First-principles data

surface-bound CH₃N(CH₃)CH₂CHN(CH₃)CH₃ on silicon-terminated CoSi₂(111)
functional: rev-vdW-DF2
remark: this method missed its lab check
formation energy (gas-phase references: CH₄, NH₃, H₂): 4.49 eV

Ir(PF3) adsorbed on Ir(111)
functional: RPBE//rev-vdW-DF2
remark: the same calculation in rev-vdW-DF2 missed its lab check
ΔE_f [Ir(s), HF(g), PH₃(g), H₂(g) reference]: -0.84 eV

substitutional F at the O site in a-InGaZnO with In:Ga:Zn = 1:3:2, mean over sites, Fermi level at the conduction band minimum, against ½F₂ and ½O₂
functional: r2SCAN
remark: a learned potential made the glass; not checked against measurements; some of its traps are shallow in r2SCAN, and may ionise in a larger cell
formation energy of the defect in the -1 charge state: 0.62 eV

CH3CH2CH2 adsorbed on Ru(10-11)
functional: rev-vdW-DF2
remark: this method missed its lab check
formation energy with CH₄(g) and H₂(g) as reference states: 1.02 eV

atomic H adsorbed on Al/Ni-terminated NiAl(110) precovered with 7.5 Cl per nm², 0.94 nm² cell
functional: rev-vdW-DF2
remark: this method missed its lab check on clean surfaces
E_form (ref. H₂(g)): -0.33 eV
E_ads − E_ads(clean surface), positive if weaker: -0.02 eV

substitutional N at the O site in a-InGaZnO with In:Ga:Zn = 1:2:1, O site with bonds to Ga (1.82, 1.87 Å) and In (2.08 Å) before defect formation, ε_F at the CBM, μ = ½E(N₂) and ½E(O₂)
functional: DD-PBE0
remark: a learned potential made the glass; not checked against measurements, and a related check on crystals missed; one site in one model
formation energy of the defect in the +1 charge state: 6.78 eV
formation energy of the defect in the -1 charge state: 3.57 eV

an O vacancy near the interface of HfO2/SiO2 on Si(001), 0.1 Å into the amorphous HfO2 from interface 2, the first interface of SiO2 with HfO2, at a site bonded to 2 Hf + 1 Si, Fermi level at the VBM of Si, against O2 molecules
functional: HSE06
remark: one site in one model; the defect moves or rebonds away from this site; includes a wider rearrangement of the stack; not converged with the cell's size; a lower structure may be missing; not checked against measurements
formation energy, charge state +2: 3.58 eV

Rh(hfac) adsorbed on Rh(211), hfac: hexafluoroacetylacetonate
functional: optB88-vdW//rev-vdW-DF2
remark: the same calculation in rev-vdW-DF2 missed its lab check
formation energy w.r.t. Rh(s) + H₂O(g) + CH₄(g) + HF(g) + H₂(g): 8.01 eV

CH2CCH adsorbed on Si/Ti-terminated C54-TiSi2(131) (axes a < b < c)
functional: RPBE//rev-vdW-DF2
remark: the same calculation in rev-vdW-DF2 missed its lab check
formation energy with CH₄(g) and H₂(g) as reference states: 3.60 eV

F_O defect in a-Ga-Zn-O (Ga/Zn = 1/2), on O site, pre-defect bond distances to Ga/Zn/Zn = 1.82/1.92/1.99 Å, E_C − E_F = 0, w.r.t. ½F₂ and ½O₂
functional: DD-PBE0
remark: a learned potential made the glass; not checked against measurements; one site in one model
formation energy of the defect in the +1 charge state: -0.10 eV

surface-bound Al(CH₃CH(CH₂)CH₃) on Al₃Sc (111), Al/Sc-terminated
functional: optB88-vdW//rev-vdW-DF2
remark: the same calculation in rev-vdW-DF2 missed its lab check
formation energy w.r.t. Al(s) + CH₄(g) + H₂(g): 1.67 eV

cyclic CH(SiI₂)CHCHCHCH adsorbed on the Si-terminated TiSi(210) surface (lattice parameters b < c < a)
functional: rev-vdW-DF2
remark: this method missed its lab check; some starts fell apart, so it may be short-lived
formation energy ΔE_f with respect to gaseous HI, SiH₄, CH₄ and H₂: 1.88 eV